Simulation summary

Crystal & Space group & Functional & Result \\
\hline
FrTiTe2 & C2/c & r2SCAN+rVV10 & hole mass (at 2° from c) 3.4 m_e; hole mass (at 2° from the normal to the bc plane) 10 m_e \\
scandium cobalt boride (Sc$_{2}$CoB$_{6}$) & Pbam, No. 55 & DFT-r2SCAN & nearest neighbours (B–B) 1.68 Å; nearest neighbours (Co–B) 2.20 Å; nearest neighbours (Sc–B) 2.43 Å \\